[r²SCAN] L21 TiCu2In, neutral vacancy on the copper sublattice (V_Cu), 32-atom cell: mean outward shift of the defect site's first shell of neighbours = -0.067 Å, largest shift of a host atom = 0.075 Å